## Ta3V2N5 (space group Amm2)
r²SCAN results
formation enthalpy: -1.29 eV/atom

## Sb2STe2 (space group R3m, #160)
GLLB-SC results
computed VBM–CBM gap: 0.74 eV